{"compound": "bixbyite In₂O₃", "space_group": "Ia3̄", "system": "Al_In–Al_In pair, charge +1, spin 1/2, on the In site with 6 O at a mean 2.18 Å and the In site with 6 O at a mean 2.19 Å, about C1 symmetry, nucleus: In with 6 O at 2.13 to 2.25 Å, 3.88 Å from the atom with the most spin", "method": "PBEsol on HSE06 geometries", "remark": "the isotropic part lacks core polarization", "¹¹⁵In isotropic hyperfine constant [MHz]": -50.0, "axial hyperfine parameter b for indium-115 (with A∥ = a + 2b) [MHz]": 2.25}